First-principles data

- ErPdTl(11-21) surface [No. 189], top layer a half layer of Pd, then Tl and, on the other side, top layer a half layer of Pd, then 2 Pd: r²SCAN averaged surface energy E_surf 1.10 J m-2, mean surface stress (fxx + fyy)/2 (tension positive) 1.0 N/m
- ordered Cd0.5Zn0.5SnAs2(110) surface [No. 82], top layer As, then CdSn and, on the other side, top layer ZnSnAs2, then As: r2SCAN+rVV10 averaged surface energy E_surf 0.73 J m-2, mean surface stress (fxx + fyy)/2 (tension positive) 0.6 N/m
- CeFe2Al10(110) surface [No. 63], top layer a half layer of Al, then Al and, on the other side, top layer a half layer of Al, then 3 Al: r²SCAN averaged surface energy E_surf 1.53 J m-2, mean surface stress (fxx + fyy)/2 (tension positive) 1.2 N/m
- BiRu2O7(011) surface [No. 24], top layer a half layer of O, then O, pattern: 2 of 2 that end so: r²SCAN averaged surface energy E_surf 0.67 J m-2, mean surface stress (fxx + fyy)/2 (tension positive) 0.3 N/m